First-principles data

compound  symmetry  case  theory  remark  result
monoclinic HfO$_2$  P2$_1$/c  Sr at the Hf position complexed with F at the O position, charge 0, spin 1/2, on the O site with 3 Hf at a mean 2.08 Å, about C1 symmetry, nucleus: Hf with 7 O at 2.02 to 2.43 Å, 2.03 Å from the atom with the most spin  r2SCAN on HSE06 geometries  this charge is never the stable one  atomic spin population (Voronoi partitioning) -0.014 electrons
HfZrO$_4$  Pc  F at the O position complexed with F at the O position, polar orthorhombic phase, Hf and Zr in alternate (001) planes, charge -1, spin 1/2, on the O site with 1 Hf and 2 Zr at a mean 2.11 Å and the O site with 1 Hf and 2 Zr at a mean 2.11 Å, about C1 symmetry, nucleus: Zr with 6 O at 2.09 to 2.55 Å and 1 F at 2.14 Å, 3.31 Å from the atom with the most spin  r2SCAN on HSE06 geometries  this charge is never the stable one  atomic spin population (Voronoi partitioning) 0.179 electrons
4H-SiC  P6$_3$mc  Sc at the Si position complexed with Cl at the C position, 4H polytype, charge +1, spin 1/2, on the quasi-cubic site of C and the quasi-cubic site of Si, about Cs symmetry, nucleus: Si with 4 C at 1.87 to 1.90 Å, 3.15 Å from the atom with the most spin, mean of 2 alike  HSE  -  atomic spin population (Voronoi partitioning) 0.018 electrons; PAW-sphere s spin population of the atom 0.003 electrons; site-projected net spin of p character (PAW sphere) 0.003 electrons; d-projected spin magnetization within the atom's PAW sphere 0.003 electrons